Computed values

- Ti4InGeC2 (P-6m2, no. 187): r2SCAN meta-GGA DOS near EF (about ±0.2 eV) 0.388 states/eV per atom
- Zr3RuFe2 (P4/mmm, no. 123), (101) slab, 6.0 Å thick layer: r2SCAN meta-GGA net magnetic moment μ 0.53 μ_B/atom
- MgBe2P2 (P-3m1, no. 164), (11-20) slab, 5.4 Å thick layer: LAK electron affinity χ 4.31 eV
- Pt9CuZn2 (P4/mmm, no. 123), point defect Au_Zn, 12.5% Au doping: r2SCAN meta-GGA unit-cell parameter a 3.891 Å, c 11.69 Å, mean distance between the dopant and its 12 nearest neighbours 2.800 Å, per-atom volume change ΔV/V0 0.479 %
- Y3AlSe2 (Immm, no. 71): DFT (PBEsol) enthalpy of formation -1.35 eV/atom
- ScZrSe (P4/nmm), (100) surface, 11.3 Å film: r2SCAN meta-GGA surface formation energy 1.33 J/m2
- RaGa2Br6 (R3, no. 146): r²SCAN+D3(BJ)+SOC average volume per atom 36.9 A^3/atom
- Y2SnN (R-3m, no. 166), (11-20) slab, 5.2 Å thick layer: mBEEF work function Φ 3.00 eV
- Ca2Au3Zn6 (P31m): DFT (PBEsol) DOS near EF (about ±0.4 eV) 0.402 states/eV per atom
- AlB2-type TaB2 (P6/mmm): SG4 DOS near EF (about ±0.4 eV) 0.310 states/eV per atom
- ScCu2Zn10 (P-1, no. 2), point defect C_i[0], pure-element reservoirs, 26-atom supercell: r2SCAN meta-GGA formation enthalpy 1.87 eV
- SnSiGe2 (Imm2), (010) surface, 13.6 Å film, hydrogen-capped: r²SCAN+rVV10 (remark: doubtful: the gap is so narrow that the bands may be crossed or inverted) theoretical energy band gap 0.08 eV
- SrScPt2In (I-4m2, no. 119): DFT (PBEsol) DOS near EF (about ±0.4 eV) 0.646 states/eV per atom
- CsAgSnCl6 (P312, no. 149): HSE06 hybrid DFT unit-cell parameter a 6.943 Å, c 7.621 Å
- BaRuP (P4/nmm, no. 129), (100) slab, 6.0 Å thick layer: r2SCAN meta-GGA ⟨dNN⟩ 2.580 Å, z_max − z_min of the slab's atomic positions 4.829 Å, shortest interatomic distance 2.278 Å
- BaMg2O3 (Immm, no. 71), (100) slab, 8.9 Å thick layer: HISS theoretical minimum direct energy gap 4.200 eV
- BaZrNb2O8 (P-3m1, no. 164), (10-10) slab, 5.1 Å thick layer: TASK ionisation energy 6.09 eV
- ZrTi2V3C6 (P-1), neutral C vacancy (next to 2 Ti, 3 V and 1 Zr), 24-atom cell: r²SCAN+SOC DOS near EF (about ±0.4 eV) 0.403 states/eV per atom
- Al3B2N5 (R3m, no. 160), point defect V_N[0] (site 2 of 5), 40-atom supercell: DFT (PBEsol) (remark: doubtful) net spin magnetic moment per cell 0.125 μB, highest spin moment of any atom 0.010 μB
- copper(II) tantalate (P-1, no. 2), (001) slab, 17.8 Å thick layer: HSE06 hybrid DFT (remark: not the ground state) net magnetic moment μ 0.11 μ_B/atom
- Ba2Au3Sn4As (P-4m2, no. 115): HSE06 hybrid DFT DOS near EF (about ±0.4 eV) 0.338 states/eV per atom
- HfWSi2C4 (P3m1), (11-20) surface, 8.0 Å film: r²SCAN+SOC electron affinity χ 3.89 eV
- Sb6TeO12 (R-3): r²SCAN+D3(BJ) average volume per atom 16.0 A^3/atom
- K2MgH4 (I4/mmm, no. 139), (001) slab, 13.4 Å thick layer: HSE06 hybrid DFT ionisation energy 4.21 eV
- NaScS2 (R-3m), (11-20) surface, 3.7 Å film: r²SCAN+rVV10 surface formation energy 0.75 J/m2
- Au2Cu3InSn6 (Cm): HSE06 hybrid DFT DOS near EF (about ±0.4 eV) 0.297 states/eV per atom
- lanthanum vanadate (P4/nbm, no. 125), (100) slab, 5.7 Å thick layer: DFT-LDA ionisation energy 7.29 eV
- HfTaAl4 (F-43m), neutral Hf vacancy, 48-atom cell: r2SCAN meta-GGA avg. 1NN radial relaxation around the defect (+ outward, − inward) 0.014 Å, largest displacement magnitude among host-lattice atoms 0.089 Å
- SrLaPt2As2 (P-3m1): PET-OMat-S (machine-learned potential) average volume per atom 23.6 A^3/atom
- Ca3Al3Si2NbO14 (P321, no. 150), point defect Co_Al, 1 in every 6 substituted: r²SCAN+rVV10 net spin magnetic moment per cell 4 μB, highest spin moment of any atom 2.947 μB
- CaY2Au2AgIn3 (Imm2): r²SCAN+SOC average volume per atom 22.9 A^3/atom
- HfZr3WC5 (R3m, no. 160), point defect V_C[0] (site 4 of 5), pure-element reservoirs, 30-atom supercell: PET-MAD-S 1.6 (machine-learned potential) formation enthalpy -0.02 eV